## V_O + 2 Cl near the a-Al₂O₃/a-InGaZnO₄ interface, 0.2 Å into the a-InGaZnO₄ from interface 1
HSE06 hybrid DFT results
remark: one site in one model; a lower structure may be missing; its depth differs with its charge; not checked against measurements
binding energy (positive if bound) relative to 2 free Cl atoms (charge +2 before and after): 2.02 eV
binding energy (positive if bound) relative to 2 free Cl atoms (Fermi level at the VBM of amorphous InGaZnO4): 2.02 eV
binding energy (positive if bound) relative to 2 free Cl atoms (Fermi level at mid-gap of amorphous InGaZnO4): 2.02 eV